Simulation summary

Crystal	Symmetry	Case	Method	Mean electron mass [electron masses]
ZrSnGeSiO8	Pm	2 + 2 superlattice	PBEsol	0.35
orthorhombic In₂GaAlAs₂P₂	Pmm2	2 + 2 superlattice	PBE+D3	0.08